Calculated properties

Task: estimate the r²SCAN result for the (11-20) surface plane of hexagonal Sn3Ag2PtNa3 (P-62m).
Answer: surface energy 0.61 J/m2

Q: What does r²SCAN give for BaAgAl4Si2 (R-3m)?
A: The magnetic moment is 0.00 μB/atom.